Calculated properties

wurtzite aluminum arsenide by PBEsol0 → calculated band gap 3.0 eV; vs experiment: AlAs (zinc blende, F-43m): band gap 2.2 eV (300 K)
Ru3IrO8 (No. 12) by GFN1-xTB (tight binding) → lowest optical phonon at the zone centre (negative if imaginary) 137.6 cm⁻¹